First-principles data

At the r²SCAN level, O8 Pa2 Te1 (C2/m, #12) shows a Pugh ratio (K/G) of 2.17, a longitudinal acoustic velocity of 5.57 km/s, a speed of sound (transverse waves) of 2.98 km/s, an average sound velocity of 3.33 km/s, a Debye characteristic temperature of 422 K and a κph,min of 1.2 W/m-K.
According to r²SCAN+rVV10, C1 Se2 Ta2 (R-3m, #166) (remark: metallic, and in good metals electrons carry most of the heat) has a Pugh ratio (K/G) of 1.71, a longitudinal acoustic velocity of 3.47 km/s, a speed of sound (transverse waves) of 1.99 km/s, an average sound velocity of 2.21 km/s, a Debye characteristic temperature of 254 K and a κph,min of 0.62 W/m-K.
At the r²SCAN level, Ca8 Pd2 Sn1 (C2/m, #12) (remark: metallic, and in good metals electrons carry most of the heat) shows a Pugh ratio (K/G) of 3.46, a longitudinal acoustic velocity of 3.68 km/s, a speed of sound (transverse waves) of 1.68 km/s, an average sound velocity of 1.90 km/s, a Debye characteristic temperature of 179 K and a κph,min of 0.40 W/m-K.
According to r²SCAN, In2 Rh3 Zn2 (C2/m, #12) (remark: metallic, and in good metals electrons carry most of the heat) has a Pugh ratio (K/G) of 2.48, a longitudinal acoustic velocity of 4.29 km/s, a speed of sound (transverse waves) of 2.20 km/s, an average sound velocity of 2.46 km/s, a Debye characteristic temperature of 291 K and a κph,min of 0.76 W/m-K.
At the r²SCAN level, Ba6 Sr1 (R-3m, #166) (remark: metallic, and in good metals electrons carry most of the heat) shows a Pugh ratio (K/G) of 1.38, a longitudinal acoustic velocity of 2.29 km/s, a speed of sound (transverse waves) of 1.39 km/s, an average sound velocity of 1.54 km/s, a Debye characteristic temperature of 114 K and a κph,min of 0.18 W/m-K.
At the r²SCAN level, Fe2 O3 Pr2 Se2 (I4/mmm, #139) shows a Pugh ratio (K/G) of 1.91, a longitudinal acoustic velocity of 4.83 km/s, a speed of sound (transverse waves) of 2.68 km/s, an average sound velocity of 2.99 km/s, a Debye characteristic temperature of 345 K and a κph,min of 0.86 W/m-K.
At the r²SCAN level, Al20 Cr2 La1 (Fd-3m, #227) (remark: metallic, and in good metals electrons carry most of the heat) shows a Pugh ratio (K/G) of 1.46, a longitudinal acoustic velocity of 7.08 km/s, a speed of sound (transverse waves) of 4.23 km/s, an average sound velocity of 4.68 km/s, a Debye characteristic temperature of 549 K and a κph,min of 1.3 W/m-K.
According to r²SCAN+rVV10, Ba(SCN)Cl·H2O (Pnma, #62) has a Pugh ratio (K/G) of 2.14, a longitudinal acoustic velocity of 3.98 km/s, a speed of sound (transverse waves) of 2.14 km/s, an average sound velocity of 2.39 km/s, a Debye characteristic temperature of 275 K and a κph,min of 0.69 W/m-K.
At the r²SCAN level, ZrTiIn2 (P4/mmm) (remark: metallic, and in good metals electrons carry most of the heat) shows a Pugh ratio (K/G) of 1.63, a longitudinal acoustic velocity of 4.86 km/s, a speed of sound (transverse waves) of 2.83 km/s, an average sound velocity of 3.13 km/s, a Debye characteristic temperature of 340 K and a κph,min of 0.78 W/m-K.
According to r²SCAN, YbCd (Pm-3m) (remark: metallic, and in good metals electrons carry most of the heat) has a Pugh ratio (K/G) of 1.85, a longitudinal acoustic velocity of 2.88 km/s, a speed of sound (transverse waves) of 1.61 km/s, an average sound velocity of 1.80 km/s, a Debye characteristic temperature of 180 K and a κph,min of 0.39 W/m-K.
At the r²SCAN level, Ag2 Al4 La1 Si1 (P4/nmm, #129) (remark: metallic, and in good metals electrons carry most of the heat) shows a Pugh ratio (K/G) of 1.86, a longitudinal acoustic velocity of 5.47 km/s, a speed of sound (transverse waves) of 3.06 km/s, an average sound velocity of 3.41 km/s, a Debye characteristic temperature of 377 K and a κph,min of 0.89 W/m-K.
At the r²SCAN level, C1 Ge2 Mo2 Y1 (P4/mmm, #123) (remark: metallic, and in good metals electrons carry most of the heat) shows a Pugh ratio (K/G) of 2.22, a longitudinal acoustic velocity of 6.10 km/s, a speed of sound (transverse waves) of 3.24 km/s, an average sound velocity of 3.62 km/s, a Debye characteristic temperature of 425 K and a κph,min of 1.1 W/m-K.
At the r²SCAN level, Ca2 O6 Sn1 Zr1 (R3, #146) shows a Pugh ratio (K/G) of 1.97, a longitudinal acoustic velocity of 7.36 km/s, a speed of sound (transverse waves) of 4.05 km/s, an average sound velocity of 4.52 km/s, a Debye characteristic temperature of 573 K and a κph,min of 1.6 W/m-K.
At the r²SCAN level, erbium oxysulphide (P-3m1, #164) shows a Pugh ratio (K/G) of 1.79, a longitudinal acoustic velocity of 5.33 km/s, a speed of sound (transverse waves) of 3.01 km/s, an average sound velocity of 3.35 km/s, a Debye characteristic temperature of 398 K and a κph,min of 1.0 W/m-K.
According to r²SCAN+U, åkermanite-type Ba2MnGe2O7 has a Pugh ratio (K/G) of 2.48, a longitudinal acoustic velocity of 4.98 km/s, a speed of sound (transverse waves) of 2.55 km/s, an average sound velocity of 2.86 km/s, a Debye characteristic temperature of 333 K and a κph,min of 0.86 W/m-K.
According to r²SCAN, Co1 Ga3 Zr3 (C2/m, #12) (remark: metallic, and in good metals electrons carry most of the heat) has a Pugh ratio (K/G) of 1.69, a longitudinal acoustic velocity of 5.52 km/s, a speed of sound (transverse waves) of 3.17 km/s, an average sound velocity of 3.53 km/s, a Debye characteristic temperature of 401 K and a κph,min of 0.97 W/m-K.
At the r²SCAN+U level, Fe1 Mg2 O6 W1 (P21/c, #14) shows a Pugh ratio (K/G) of 2.06, a longitudinal acoustic velocity of 6.33 km/s, a speed of sound (transverse waves) of 3.44 km/s, an average sound velocity of 3.83 km/s, a Debye characteristic temperature of 520 K and a κph,min of 1.5 W/m-K.
At the r²SCAN level, Mo1 Pt1 Rh1 V1 (Pmmm, #47) (remark: metallic, and in good metals electrons carry most of the heat) shows a Pugh ratio (K/G) of 1.84, a longitudinal acoustic velocity of 6.08 km/s, a speed of sound (transverse waves) of 3.41 km/s, an average sound velocity of 3.80 km/s, a Debye characteristic temperature of 467 K and a κph,min of 1.2 W/m-K.
At the r²SCAN level, As2 O8 Tl2 Zr1 (P-3, #147) shows a Pugh ratio (K/G) of 3.92, a longitudinal acoustic velocity of 3.14 km/s, a speed of sound (transverse waves) of 1.37 km/s, an average sound velocity of 1.55 km/s, a Debye characteristic temperature of 176 K and a κph,min of 0.48 W/m-K.
At the r²SCAN+rVV10 level, Ge1 Hf1 Te3 (Pnma, #62) shows a Pugh ratio (K/G) of 1.54, a longitudinal acoustic velocity of 2.49 km/s, a speed of sound (transverse waves) of 1.47 km/s, an average sound velocity of 1.63 km/s, a Debye characteristic temperature of 153 K and a κph,min of 0.30 W/m-K.
At the r²SCAN+rVV10 level, Ag1 Al1 Au2 Te4 (I-42m, #121) (remark: metallic, and in good metals electrons carry most of the heat) shows a Pugh ratio (K/G) of 6.45, a longitudinal acoustic velocity of 3.11 km/s, a speed of sound (transverse waves) of 1.12 km/s, an average sound velocity of 1.27 km/s, a Debye characteristic temperature of 122 K and a κph,min of 0.31 W/m-K.
At the r²SCAN+rVV10 level, C16H20Br4CdN6O8 (P-1, #2) shows a Pugh ratio (K/G) of 2.27, a longitudinal acoustic velocity of 3.82 km/s, a speed of sound (transverse waves) of 2.01 km/s, an average sound velocity of 2.25 km/s, a Debye characteristic temperature of 301 K and a κph,min of 0.88 W/m-K.
At the r²SCAN level, Mg1 Pt1 Zn3 (P21/m, #11) (remark: metallic, and in good metals electrons carry most of the heat) shows a Pugh ratio (K/G) of 2.18, a longitudinal acoustic velocity of 4.06 km/s, a speed of sound (transverse waves) of 2.16 km/s, an average sound velocity of 2.42 km/s, a Debye characteristic temperature of 287 K and a κph,min of 0.74 W/m-K.
According to r²SCAN, Ga2 Ir3 Zn2 (R-3m, #166) (remark: metallic, and in good metals electrons carry most of the heat) has a Pugh ratio (K/G) of 3.42, a longitudinal acoustic velocity of 4.41 km/s, a speed of sound (transverse waves) of 2.02 km/s, an average sound velocity of 2.28 km/s, a Debye characteristic temperature of 276 K and a κph,min of 0.78 W/m-K.